When AlMe3 adsorbed on amorphous SiO2 with 4.1 OH per nm² (undissociated, 0.69 molecules/nm²) is calculated with RPA@PBEsol//r²SCAN+rVV10 (remark: not checked against measurements; one small patch, and a learned potential made the glass; counts from the monomer, though the vapour can be largely dimers; the surface is metastable, as it has a lower form; at best metastable, as a reacted form is lower in r2SCAN+rVV10), the electronic adsorption energy ΔE_ads, exothermic negative is -0.93 eV.
When fluorine atom bound to the bare palladium(111) surface (θ = 0.95 nm⁻²) is calculated with vdW-DF2 (remark: the same calculation in r2SCAN+rVV10 missed its lab check), the electronic adsorption energy ΔE_ads, exothermic negative is -3.22 eV and the E_ads (vs. ½ F2) is -2.30 eV.